Within LAK on r2SCAN geometries, an O atom (bonded to 4 In; 2.29 Å from the defect) at an O vacancy (charge +2; the missing O was bonded to 3 In and 1 Zn; nearest metals Zn at 1.9 Å, In at 2.3 Å, In at 2.4 Å, In at 2.6 Å and In at 3.4 Å) in amorphous In-Ga-Zn oxide (In:Ga:Zn = 3:1:2) (remark: such values missed their lab check; a learned potential made the glass; includes a lasting rearrangement of the glass) is found to have a quadrupole coupling C_Q of ¹⁷O of 0.86 MHz.
Within HSE06-D3(BJ)//r2SCAN+rVV10, the ligand transfer O* + Hhfac → O-H* + hfac*, which hands hfac to a top Ni atom (originally bonded to 5 O) on NiO (100) surface, no adsorbates (1.38 nm² cell) (remark: not checked against measurements) is found to have an adsorption energy before reaction (negative if bound) of -0.77 eV and a reaction energy (from the separated reactants to the product) of -1.66 eV.
Within PBE0-D3(BJ)//ωB97X-D3(BJ), the unimolecular gas-phase decomposition of MoBr(CO)3 to MoBr(CO)2 + CO (remark: not checked against measurements; a ground state's spin is unsure) is found to have a bond dissociation energy at 0 K of 2.00 eV.
Within DFT-PBEsol, Mn at the Cu(111)/C-terminated 3C-SiC(-1-1-1) coincidence interface (one solute atom per 0.72 nm², matched at 13:9 surface cells, rotated by 13.9°, SiC strained by -1.4% and -1.4%) (remark: the same calculation in r2SCAN missed its lab check; an idealized interface, with no sites tried inside the SiC) is found to have a Rice-Wang change in the work of separation per solute atom (negative if embrittling) (solute on the Cu fracture surface) of 0.76 eV.